DFT results

Formula, Symmetry, Functional, Result
Sr2PtZn3, "R-3m, #166", PBEsol, elastic modulus C33 95.56 GPa; elastic modulus C44 30.23 GPa; free-carrier plasma energy averaged over all directions 5.261 eV; Drude ħω_p (ab-plane component) 5.355 eV; c-axis Drude plasma frequency 5.066 eV; direction-averaged resistivity scaling figure of merit (ρ_0λ) 11.01 10⁻¹⁶ Ω m²
K2CaMgAs2, "P-4m2, #115", HSE06, elastic modulus C33 43.53 GPa; elastic modulus C44 11.04 GPa; ν (Hill average) 0.253; longitudinal sound velocity v_l (polycrystalline) 4.221 km/s; transverse acoustic velocity v_T in polycrystalline form 2.427 km/s; elastic-constant Debye temperature T_D 258.2 K
BaCaAu2Zn2, "P-3m1, #164", PBEsol, elastic modulus C33 53.14 GPa; elastic modulus C44 13.06 GPa; ν (Hill average) 0.369; longitudinal sound velocity v_l (polycrystalline) 2.970 km/s; transverse acoustic velocity v_T in polycrystalline form 1.352 km/s; elastic-constant Debye temperature T_D 158.0 K
RePd8, I4/mmm, PBEsol, elastic modulus C33 298.2 GPa; elastic modulus C44 112.9 GPa; ν (Hill average) 0.337; longitudinal sound velocity v_l (polycrystalline) 5.020 km/s; transverse acoustic velocity v_T in polycrystalline form 2.489 km/s; elastic-constant Debye temperature T_D 341.3 K
In3Al3PN5, "P3m1, #156", PBEsol, elastic modulus C33 256.6 GPa; elastic modulus C44 38.98 GPa; ν (Hill average) 0.333; estimated Vickers hardness (empirical correlation) 7.586 GPa; longitudinal sound velocity v_l (polycrystalline) 6.244 km/s; transverse acoustic velocity v_T in polycrystalline form 3.122 km/s
AlNO4, "I-4, #82", r2SCAN, elastic modulus C33 75.59 GPa; elastic modulus C44 38.73 GPa; ν (Hill average) 0.273; longitudinal sound velocity v_l (polycrystalline) 6.058 km/s; transverse acoustic velocity v_T in polycrystalline form 3.387 km/s; elastic-constant Debye temperature T_D 506.7 K
Ti4PtS5Se5, "P3m1, #156", rVV10, elastic modulus C33 39.51 GPa; elastic modulus C44 13.14 GPa; ν (Hill average) 0.251
Y4AgZn, "P4/mmm, #123", PBEsol, elastic modulus C33 81.18 GPa; elastic modulus C44 39.33 GPa; free-carrier plasma energy averaged over all directions 2.704 eV; Drude ħω_p (ab-plane component) 3.172 eV; c-axis Drude plasma frequency 1.349 eV; direction-averaged resistivity scaling figure of merit (ρ_0λ) 16.72 10⁻¹⁶ Ω m²
SrMgTiPt2, "I-4m2, #119", PBEsol, elastic modulus C33 149.3 GPa; elastic modulus C44 26.70 GPa; free-carrier plasma energy averaged over all directions 2.730 eV; Drude ħω_p (ab-plane component) 2.899 eV; c-axis Drude plasma frequency 2.356 eV; direction-averaged resistivity scaling figure of merit (ρ_0λ) 18.71 10⁻¹⁶ Ω m²
CdSn3Te4, "P4/mmm, #123", HSE06, elastic modulus C33 113.6 GPa; elastic modulus C44 14.63 GPa; ν (Hill average) 0.266; longitudinal sound velocity v_l (polycrystalline) 3.478 km/s; transverse acoustic velocity v_T in polycrystalline form 1.965 km/s; elastic-constant Debye temperature T_D 207.0 K
PbSn2Te3, "P-3m1, #164", r2SCAN, elastic modulus C33 67.14 GPa; elastic modulus C44 45.26 GPa; ν (Hill average) 0.225; longitudinal sound velocity v_l (polycrystalline) 3.456 km/s; transverse acoustic velocity v_T in polycrystalline form 2.059 km/s; elastic-constant Debye temperature T_D 211.1 K
Cu2ZrCl6, R-3, rVV10, elastic modulus C33 33.09 GPa; elastic modulus C44 5.21 GPa; ν (Hill average) 0.325
V4Si3GeS4, "I-42m, #121", rVV10, elastic modulus C33 223.5 GPa; elastic modulus C44 65.82 GPa; ν (Hill average) 0.273; longitudinal sound velocity v_l (polycrystalline) 6.947 km/s; transverse acoustic velocity v_T in polycrystalline form 3.884 km/s; elastic-constant Debye temperature T_D 528.6 K
Y2InS, R-3m, PBEsol, elastic modulus C33 110.7 GPa; elastic modulus C44 55.52 GPa; free-carrier plasma energy averaged over all directions 3.718 eV; Drude ħω_p (ab-plane component) 3.981 eV; c-axis Drude plasma frequency 3.127 eV; direction-averaged resistivity scaling figure of merit (ρ_0λ) 19.02 10⁻¹⁶ Ω m²
CuPd5As, P4/mmm, PBEsol, elastic modulus C33 228.9 GPa; elastic modulus C44 74.84 GPa; ν (Hill average) 0.352; longitudinal sound velocity v_l (polycrystalline) 4.911 km/s; transverse acoustic velocity v_T in polycrystalline form 2.346 km/s; elastic-constant Debye temperature T_D 319.5 K
BaMgAu2In2, "P-3m1, #164", HSE06, elastic modulus C33 75.48 GPa; elastic modulus C44 17.24 GPa; ν (Hill average) 0.351; longitudinal sound velocity v_l (polycrystalline) 3.040 km/s; transverse acoustic velocity v_T in polycrystalline form 1.458 km/s; elastic-constant Debye temperature T_D 164.4 K
HfTe2, P-3m1, PBEsol, elastic modulus C33 38.34 GPa; elastic modulus C44 17.66 GPa; maximum phonon frequency at Γ (simulation cell) 182.5 cm^-1; ν (Hill average) 0.187; longitudinal sound velocity v_l (polycrystalline) 2.609 km/s; transverse acoustic velocity v_T in polycrystalline form 1.618 km/s
YMo2Si2C, P4/mmm, PBEsol, elastic modulus C33 304.4 GPa; elastic modulus C44 68.81 GPa; free-carrier plasma energy averaged over all directions 3.911 eV; Drude ħω_p (ab-plane component) 3.965 eV; c-axis Drude plasma frequency 3.802 eV; direction-averaged resistivity scaling figure of merit (ρ_0λ) 14.49 10⁻¹⁶ Ω m²
ScZrBi, "P4/nmm, #129", PBEsol, elastic modulus C33 158.0 GPa; elastic modulus C44 27.38 GPa; ν (Hill average) 0.344
KNa2YCl6, "R3, #146", PBEsol, elastic modulus C33 25.88 GPa; elastic modulus C44 8.42 GPa; ν (Hill average) 0.331; longitudinal sound velocity v_l (polycrystalline) 3.491 km/s; transverse acoustic velocity v_T in polycrystalline form 1.756 km/s; elastic-constant Debye temperature T_D 193.4 K
TaNbSi2C4, "P3m1, #156", HSE06, elastic modulus C33 415.9 GPa; elastic modulus C44 58.60 GPa; ν (Hill average) 0.295; longitudinal sound velocity v_l (polycrystalline) 7.352 km/s; transverse acoustic velocity v_T in polycrystalline form 3.963 km/s; elastic-constant Debye temperature T_D 572.2 K
YScCS, P-3m1, PBEsol, elastic modulus C33 256.1 GPa; elastic modulus C44 86.06 GPa; ν (Hill average) 0.219; longitudinal sound velocity v_l (polycrystalline) 7.267 km/s; transverse acoustic velocity v_T in polycrystalline form 4.358 km/s; elastic-constant Debye temperature T_D 561.5 K
TaTi3S4Se4, "P3m1, #156", r2SCAN+D3(BJ), elastic modulus C33 36.32 GPa; elastic modulus C44 6.27 GPa; ν (Hill average) 0.289
MoSi5Ge6, P3m1, GFN1-xTB (tight binding), elastic modulus C33 140.9 GPa; elastic modulus C44 18.56 GPa; ν (Hill average) 0.346; longitudinal sound velocity v_l (polycrystalline) 5.258 km/s; transverse acoustic velocity v_T in polycrystalline form 2.554 km/s; elastic-constant Debye temperature T_D 299.2 K
AgLa2Y, "P4/mmm, #123", r2SCAN, elastic modulus C33 52.41 GPa; elastic modulus C44 23.73 GPa; ν (Hill average) 0.334; longitudinal sound velocity v_l (polycrystalline) 2.921 km/s; transverse acoustic velocity v_T in polycrystalline form 1.457 km/s; elastic-constant Debye temperature T_D 155.3 K
RbCdInBr6, "P312, #149", PBEsol, elastic modulus C33 12.16 GPa; elastic modulus C44 5.40 GPa; ν (Hill average) 0.331; longitudinal sound velocity v_l (polycrystalline) 2.244 km/s; transverse acoustic velocity v_T in polycrystalline form 1.129 km/s; elastic-constant Debye temperature T_D 114.0 K
CaRu2GeP, "I4mm, #107", HSE06, elastic modulus C33 158.4 GPa; elastic modulus C44 64.27 GPa; ν (Hill average) 0.228; longitudinal sound velocity v_l (polycrystalline) 5.805 km/s; transverse acoustic velocity v_T in polycrystalline form 3.447 km/s; elastic-constant Debye temperature T_D 443.8 K
SrZn3Al4, "P4/mmm, #123", PBEsol, elastic modulus C33 121.5 GPa; elastic modulus C44 48.64 GPa; ν (Hill average) 0.246; longitudinal sound velocity v_l (polycrystalline) 5.353 km/s; transverse acoustic velocity v_T in polycrystalline form 3.108 km/s; elastic-constant Debye temperature T_D 385.6 K
Ta4CuGa, I422, HSE06, elastic modulus C33 390.6 GPa; elastic modulus C44 114.8 GPa; ν (Hill average) 0.277; longitudinal sound velocity v_l (polycrystalline) 4.954 km/s; transverse acoustic velocity v_T in polycrystalline form 2.750 km/s; elastic-constant Debye temperature T_D 359.0 K
Al4PN2Sb, "P-4m2, #115", PBEsol, elastic modulus C33 134.0 GPa; elastic modulus C44 43.31 GPa; ν (Hill average) 0.340; longitudinal sound velocity v_l (polycrystalline) 6.570 km/s; transverse acoustic velocity v_T in polycrystalline form 3.235 km/s; elastic-constant Debye temperature T_D 428.4 K
WNi3Zn2, "P4/mmm, #123", PBEsol, elastic modulus C33 239.4 GPa; elastic modulus C44 137.2 GPa; free-carrier plasma energy averaged over all directions 5.274 eV; Drude ħω_p (ab-plane component) 5.465 eV; c-axis Drude plasma frequency 4.870 eV; direction-averaged resistivity scaling figure of merit (ρ_0λ) 10.12 10⁻¹⁶ Ω m²
ScZrS, P4/nmm, PBEsol, elastic modulus C33 84.85 GPa; elastic modulus C44 46.15 GPa; free-carrier plasma energy averaged over all directions 3.521 eV; Drude ħω_p (ab-plane component) 4.053 eV; c-axis Drude plasma frequency 2.082 eV; direction-averaged resistivity scaling figure of merit (ρ_0λ) 15.55 10⁻¹⁶ Ω m²